compound & space group & functional & remark & magnetic moment [μB per atom] \\
\hline
Cu2NiSiO6 & R3 & r2SCAN+U & - & 0.2 \\
Mn2Au2O5 & P21/m & r2SCAN+U & - & 0.0 \\
FePd2Se2 & Ibam & PBEsol & - & 0.0 \\
Y3MoN5 & Pbcm & r²SCAN & - & 0.0 \\
LiOH & P4/nmm & SCAN & - & 0.0 \\
Co3NiSn2 & P-3 & r²SCAN & the magnetic order is undecided & 0.8 \\
Co2HfGe & P63/mmc & r²SCAN & - & 0.0 \\
Ti2FeCoSi & Imm2 & r²SCAN & - & 0.3 \\
Li12MnO7 & C2 & r2SCAN+U & - & 0.0 \\
SrMn3HfN5 & C2/c & r²SCAN & - & 0.0 \\
Sn3(PO4)P & P3 & r2SCAN+rVV10 & - & 0.0 \\
NaBaB11C & P4mm & r2SCAN+rVV10 & - & 0.0 \\
SiNI & Pca21 & r²SCAN & - & 0.0 \\
AlTiN & P4/nmm & r²SCAN & - & 0.0 \\
GaAlV4O8 & I-4m2 & r2SCAN+U & - & 0.0 \\
SnNb2O7 & Pnna & r2SCAN+rVV10 & - & 0.0 \\
NiAs-type MgS & P63/mmc & r²SCAN & - & 0.0 \\
Cu2(O2)(SeO4) & P2/c & r2SCAN+rVV10 & - & 0.0 \\
Co4Rh5Pt & C2221 & r²SCAN & - & 1.3 \\
MgNiBO4 & Pnma & r2SCAN+U & the magnetic order is undecided & 0.1 \\
YTe2 & P4/nmm & r2SCAN+rVV10 & - & 0.0 \\
Hf3P2S3 & P2/m & r2SCAN+rVV10 & - & 0.0 \\
CoGe & Pnma & r²SCAN & - & 0.0 \\
VAu5BeSb3 & Pm & r2SCAN+rVV10 & - & 0.0 \\